| formula | space group | case | functional | remark | result |
|---|---|---|---|---|---|
| Sr5Ag2In | Fmmm | neutral In vacancy, 32-atom cell | DFT (PBEsol) | - | mean density of states in a window of roughly ±0.4 eV centred on EF 0.813 states/eV per atom |
| Zr₂Rh₂₅ | R3̄m, no. 166 | far pair | DFT-LDA | - | mean density of states in a window of roughly ±0.4 eV centred on EF 1.313 states/eV per atom |
| 2H-tantalum disulphide | - | Sn replacing Ta (SnTa), 1 in 8 | rVV10 | - | mean density of states in a window of roughly ±0.4 eV centred on EF 0.559 states/eV per atom |
| Ti₅B₆ | Cmmm, no. 65 | Nb replacing Ti (NbTi) (site 3 of 3), 1 in 20 | r²SCAN+SOC | doubtful: the average over energy may be far from the value at the Fermi level itself, and can even change the other way | mean density of states in a window of roughly ±0.4 eV centred on EF 0.411 states/eV per atom |
| In₅Al | Fmmm, no. 69 | Ge replacing Al (GeAl), 1 in 4 | r²SCAN+SOC | - | mean density of states in a window of roughly ±0.4 eV centred on EF 0.417 states/eV per atom |
| ScAgZn₂ | Fm3̄m, no. 225 | Hf replacing Sc (HfSc), 1 in 8 | HSE06 hybrid DFT | - | mean density of states in a window of roughly ±0.4 eV centred on EF 0.287 states/eV per atom |
| Rh2ZnIn5 | P42/m | - | r²SCAN+rVV10 | - | mean density of states in a window of roughly ±0.4 eV centred on EF 0.306 states/eV per atom |
| La₂Zr₂BiSb | Fmm2, no. 42 | - | SG4 | - | mean density of states in a window of roughly ±0.4 eV centred on EF 1.131 states/eV per atom |
| SrYGa₄ | I4̄m2, no. 119 | Ba replacing Sr (BaSr), 1 in 5 | DFT (PBEsol) | - | mean density of states in a window of roughly ±0.4 eV centred on EF 0.572 states/eV per atom |
| Hf₂Ta₃Mo₃C₈ | P1, no. 1 | neutral Ta vacancy (VTa) (site 3 of 3), 32-atom cell | HSEsol | doubtful: the cells may differ in a second way, such as a distortion that only some of them made, so their differences needn't come from the stated change | mean density of states in a window of roughly ±0.4 eV centred on EF 0.186 states/eV per atom |
| AuInSn | F4̄3m, no. 216 | - | HSE06 hybrid DFT | doubtful | mean density of states in a window of roughly ±0.4 eV centred on EF 0.267 states/eV per atom |
| Ti2MoNi | P4/mmm | - | rev-vdW-DF2 | - | mean density of states in a window of roughly ±0.4 eV centred on EF 0.931 states/eV per atom |
| Sr₂Au₃Bi | Fmmm, no. 69 | neutral Bi vacancy (VBi), 36-atom cell | HSE06 hybrid DFT | - | mean density of states in a window of roughly ±0.4 eV centred on EF 0.320 states/eV per atom |
| Sr₂AgGa₃Ge₄ | P4̄m2, no. 115 | - | DFT-LDA | - | mean density of states in a window of roughly ±0.4 eV centred on EF 0.329 states/eV per atom |
| K3ZrNb2O9 | P-3m1 | Ta substituting for Nb, 1 in 6 | HSE06 hybrid DFT | - | mean density of states in a window of roughly ±0.4 eV centred on EF 0.337 states/eV per atom |
| Nb₂B₃ | Cmcm, no. 63 | - | rMS-RPBEl | - | mean density of states in a window of roughly ±0.4 eV centred on EF 0.283 states/eV per atom |
| W2Ru3Co3 | P-6m2 | neutral W vacancy (site 1 of 2), 24-atom cell | DFT (PBEsol) | - | mean density of states in a window of roughly ±0.4 eV centred on EF 1.206 states/eV per atom; spin polarization ratio near the Fermi energy -3.97 %; total spin magnetic moment of the cell 3.034 Bohr magnetons; largest single-site spin moment (m_max) 0.502 Bohr magnetons |
| Ag₉ZnIn₂ | P4/mmm, no. 123 | - | TASK | - | mean density of states in a window of roughly ±0.4 eV centred on EF 0.270 states/eV per atom |
| Fe₂PtAl₃ | P4/mmm, no. 123 | - | DFT-LDA | - | mean density of states in a window of roughly ±0.4 eV centred on EF 0.783 states/eV per atom; spin polarization ratio near the Fermi energy -14.03 %; largest single-site spin moment (m_max) 0.168 Bohr magnetons |
| Mn₃Fe₃Ni | R3m, no. 160 | neutral Fe vacancy (VFe) (next to 6 Fe, 5 Mn and 3 Ni), 28-atom cell | HSE06 hybrid DFT | - | mean density of states in a window of roughly ±0.4 eV centred on EF 0.332 states/eV per atom; spin polarization ratio near the Fermi energy -36.41 %; largest single-site spin moment (m_max) 3.987 Bohr magnetons |
| SrCa₂In₂Ge | Cmcm, no. 63 | neutral In vacancy (VIn), 36-atom cell | DFT (PBEsol) | - | mean density of states in a window of roughly ±0.4 eV centred on EF 0.535 states/eV per atom |
| La₂Pd₅Ge₂ | P4/mmm, no. 123 | neutral Pd vacancy (VPd) (12-fold site), 36-atom cell | r²SCAN+SOC | - | mean density of states in a window of roughly ±0.4 eV centred on EF 0.445 states/eV per atom |
| MnCrCo₂Ge₂ | C2/m, no. 12 | - | DFT (PBEsol) | - | mean density of states in a window of roughly ±0.4 eV centred on EF 0.846 states/eV per atom; spin polarization ratio near the Fermi energy 2.48 %; largest single-site spin moment (m_max) 2.500 Bohr magnetons; mixing energy relative to MnCoGe and CrCoGe in the P63/mmc structure -3.237 meV/atom |
| Ca₂Au₂PSb | P3m1, no. 156 | - | r2SCAN meta-GGA | doubtful | mean density of states in a window of roughly ±0.4 eV centred on EF 0.222 states/eV per atom |
| ordered Sr₀.₅Ca₀.₅F | R3̄m, no. 166 | - | r2SCAN meta-GGA | doubtful: the average over energy may be far from the value at the Fermi level itself, and can even change the other way | mean density of states in a window of roughly ±0.4 eV centred on EF 0.290 states/eV per atom |
| PdAuAg6 | P-6m2 | neutral Ag interstitial, 24-atom cell | r²SCAN+SOC | - | mean density of states in a window of roughly ±0.4 eV centred on EF 0.263 states/eV per atom |
| CaZrIr4Si4 | P4/mmm | Pt substituting for Ir, 1 in 12 | rev-vdW-DF2 | - | mean density of states in a window of roughly ±0.4 eV centred on EF 0.314 states/eV per atom |
| Zr₂V₃W | R3̄m, no. 166 | Nb replacing Zr (Nb_Zr), 12.5% Nb | DFT (PBEsol) | - | mean density of states in a window of roughly ±0.4 eV centred on EF 1.327 states/eV per atom |
| YPdGe₂ | C2/m, no. 12 | Pt replacing Pd (PtPd), 1 in 8 | r²SCAN+rVV10 | doubtful: the cells may differ in a second way, such as a distortion that only some of them made, so their differences needn't come from the stated change | mean density of states in a window of roughly ±0.4 eV centred on EF 0.302 states/eV per atom |
| Ni₂AgIn | P6̄m2, no. 187 | Mg replacing In (MgIn) (9-fold site), 1 in 9 | MS1 | - | mean density of states in a window of roughly ±0.4 eV centred on EF 0.957 states/eV per atom |
| La2Au3Cu | Pmm2 | Ni substituting for Au (next to 3 Au), 1 in 12 | r²SCAN+rVV10 | - | mean density of states in a window of roughly ±0.4 eV centred on EF 0.662 states/eV per atom |
| ScHf₂NbCo₈ | R3m, no. 160 | Ir replacing Co (IrCo) (site 2 of 4), 1 in 24 | r2SCAN meta-GGA | - | mean density of states in a window of roughly ±0.4 eV centred on EF 1.230 states/eV per atom |